Compound & Symmetry & measured & Theory & Result \\
\hline
monoclinic Ba$_2$CaAl$_2$As$_4$ & C2/m, no. 12 & - & r2SCAN+rVV10 & valence-band hole effective mass at an angle of 5° to c 0.36 m_0; hole effective mass along [010] 1.3 m_0; hole effective mass at 5° from the normal to the bc plane 2.2 m_0 \\
triclinic C$_{22}$H$_8$F$_{14}$N$_2$O$_4$ & P$\bar{1}$, no. 2 & - & hybrid DFT (HSE06) & theoretical VBM–CBM gap 2.76 eV \\
tetragonal Y$_3$ZrZn$_2$ & P4/mmm, no. 123 & - & DFT (r2SCAN) & n(Y 4d) per atom summed over filled states 2.4; mean energy of the filled yttrium 4d states measured from the Fermi level -1.47 eV; n(Zr 4d) per atom summed over filled states 3.1; mean energy of the filled zirconium 4d states measured from the Fermi level -0.90 eV; n(Zn 3d) per atom summed over filled states 9.9; mean energy of the filled zinc 3d states measured from the Fermi level -7.21 eV \\
La8Ge5Te & I-4 & - & DFT (r2SCAN) & resistivity × MFP, worst axis 50.4 ×10⁻¹⁶ Ω m²; spin polarization of the current 48 % \\
Ba4RhIr2O10 & Cmc21 & - & DFT (r2SCAN) & single-crystal elastic constant C44 48.5 GPa; single-crystal elastic constant C55 46.1 GPa; single-crystal elastic constant C66 39.5 GPa \\
TiTaVO6 & P42nm & - & hybrid DFT (HSE06) & maximum magnitude of the atomic-sphere moment μ(V) 1.54 Bohr magnetons \\
Al2Ge2O7 & C2/m & - & r2SCAN + spin-orbit coupling & SOC-induced valence-band spin splitting 0.00 meV; VB spin-splitting coefficient α 0.00 eV Å; conduction-band spin splitting Δ$_c$ 0.00 meV; conduction-band spin-splitting constant α 0.00 eV Å \\
orthorhombic Sr$_4$Pd$_5$P$_5$ & Cmcm, no. 63 & - & DFT (r2SCAN) & formation energy -1.06 eV per atom \\
Ca2CeHfAs4 & P2/m & - & DFT (r2SCAN) & n(Ce 5d) per atom summed over filled states 2.3; n(Ce 4f) per atom summed over filled states 1.0; occupied Ce 4f band center relative to the valence band maximum -0.79 eV; n(Hf 5d) per atom summed over filled states 2.7; n(As 4s) per atom summed over filled states 1.6; occupied As 4s band center relative to the valence band maximum -9.98 eV \\
tetragonal Sn$_5$SbSe$_4$ & I4/m, no. 87 & - & r2SCAN+rVV10 & atomic volume 27.1 Å3/atom \\
tetragonal Bi$_2$PoO$_4$Se & P4/mmm, no. 123 & - & DFT (r2SCAN) & conduction-band density-of-states effective mass 0.26 m_0; effective conduction band density of states (300 K) 3.3e+18 per cm³; energy distance from the lowest conduction band to the next 0.58 eV; hole mass 0.69 m_0; m$_{dh}$* 2.7 m_0; valence-band effective DOS at 300 K 1.1e+20 per cm³ \\
tetragonal LaNiSi & I4$_1$md, no. 109 & band gap = 0 eV (a metal, no gap) & DFT (r2SCAN) & theoretical VBM–CBM gap 0.00 eV \\